{"formula": "cubic Al3BN4", "sg": "P-43m, no. 215", "case": "at 6 GPa", "xc": "DFT (LDA)", "static relative permittivity": 9.2}
{"formula": "monoclinic Li2AcBSe3S", "sg": "Cm, no. 8", "xc": "DFT (r2SCAN)", "static relative permittivity": 11.4}
{"formula": "tetragonal CsAgI2", "sg": "P4/nmm, no. 129", "case": "on the lattice of CsAgBr2", "xc": "DFT (r2SCAN)", "static relative permittivity": 6.9}
{"formula": "trigonal ZrSi2O6", "sg": "P-31m, no. 162", "xc": "DFT-PBEsol", "static relative permittivity": 20.0}